DFT results

* amorphous Zn2SiO4, reaction Si-O + HF → Si-F + H-O of one molecule with one Si-O bond, at one 1.6 Å bond picked for a low transition state, with the attacked Si bonded to 4 O, and the leaving O to 1 Si and 1 Zn at an angle of 109° to the bond: rev-vdW-DF2 on r2SCAN+rVV10 geometries (remark: the same calculation in r2SCAN+rVV10 missed its lab check on reaction energies; a learned potential made the glass; other bonds change too; the search is unsure in glasses with a metal) product-state energy with the free molecule plus empty glass as the zero of energy (negative = more stable) -0.74 eV
* CHCHC* → CHC* + CH* on Ru(0001): RPBE//rev-vdW-DF2 (remark: not checked against measurements) surface reaction energy ΔE, each adsorbate in its own cell -0.25 eV
* the reaction Mo(cyclo[CCHCHCHCHCH])* → Mo* + cyclo[CCHCHCHCHCH]* on Mo(111): rev-vdW-DF2 (remark: this method puts whole depositions too far uphill) surface reaction energy ΔE, each adsorbate in its own cell 0.67 eV
* methylated amorphous SiO2 (a model of SiOCH), with 2.8 Si-CH3 and 1.4 OH per nm², reaction O-H* + Si3H8 → O-SiH(SiH3)2* + H2, 1.45 nm² cell: rev-vdW-DF2//r2SCAN+rVV10 (remark: not checked against measurements; one patch of a glass that a learned potential made; the slab may have a lower form) reaction energy to the adsorbed products, relative to the separated reactants -1.02 eV, reaction energy between isolated reactants and isolated products -0.96 eV, desorption energy E_des of the gas-phase product 0.06 eV
* pristine Cu(111), reaction [C4H9O3P]H* + Hf(OtBu)4 → [C4H9O3P]Hf(OtBu)3* + tBuOH (Hf(OtBu)4 = tetrakis(tert-butoxo)hafnium) at a full inhibitor layer of butylphosphonic acid (bound by BuPO3H2 → PC4H10O3* + ½ H2; 5.4 per nm²), less one molecule per cell,, 1.48 nm² supercell: r2SCAN+rVV10 (remark: not checked against measurements; a chelated product may be lower; a product has no bond to the surface, and might desorb; the reference layer relaxed to a lower form) reaction energy to the adsorbed products, relative to the separated reactants 0.77 eV
* CHCO* → CH* + CO* on Ir(111): RPBE//rev-vdW-DF2 (remark: not checked against measurements) surface reaction energy ΔE, each adsorbate in its own cell -1.37 eV
* otherwise H-covered Si(110), reaction Ge2H6(g) → GeH3* + GeH3* (dissociative adsorption) at two bonded surface atoms (bare Si and bare Si), 1.25 nm² cell: HSE06-D3(BJ)//r2SCAN+rVV10 with a CCSD(T) cluster correction (remark: not checked against measurements; other bonds change too; the product isn't quite the equation's) ΔE_rxn from the separated reactants to the product -1.22 eV
* the reaction SiHF2* → SiHF* + F* on Si/Ti-terminated C54-TiSi2(131) (axes a < b < c): optB88-vdW//rev-vdW-DF2 (remark: not checked against measurements) surface reaction energy ΔE, each adsorbate in its own cell -0.38 eV